Computed values

According to DFT-PBEsol, BaSrAuGe (space group R3m) has a ΔEf of -0.58 eV/atom.
At the DFT-HSE06 level, tetragonal RuRh3Pt4 (space group P4/mmm) (on the lattice of RuRh3Al4) shows a computed E_gap of 0.00 eV.
At the r2SCAN0 level, CsNO3 (space group Pmmn) (-1% biaxial strain in the (100) plane) shows a computed Eg (direct) of 6.347 eV.
According to DFT-PBEsol, monoclinic KHS (space group P21/m) (+2.4% biaxial strain in the (001) plane, other dimensions held) (remark: without LO-TO splitting) has a highest Γ-point phonon frequency of 2554 1/cm.